First-principles data

Formula, Space group, Case, Theory, Remark, Highest Γ-point phonon frequency [cm-1]
Ga3AlAs4, "P3m1, No. 156", +2.4% strain applied along the [0001] axis, r2SCAN, without LO-TO splitting, 359